DFT results

We ran rev-vdW-DF2 on Ir_3 on Cl-terminated Si(100)-(2×1), one Cl per dimer atom (putative ground state, reactive adsorption included) (remark: the same calculation in r2SCAN+rVV10 missed its lab check; an atom lies within the surface; may include a change of the surface itself; the lowest form lies wholly beneath the top layer; it reacts with the surface, and a lower structure may well be missing) and found that its island binding energy per atom with respect to well-separated adatoms (> 0 if bound) is 0.87 eV.